Mg₃SeO₂ in Cmc2₁; PET-OMAD-S+D3(BJ) (machine-learned potential); Debye temperature (elastic): 503.1 K
magnesium lanthanum gold phosphide (MgLaAuP₂) in P3m1; PBEsol; Debye temperature (elastic): 304.7 K